{"formula": "CaPtGeSi2", "sg": "I4mm", "xc": "AM05", "remark": "doubtful: it includes the strain energy of another functional's geometry", "heat of formation [eV atom⁻¹]": -0.66}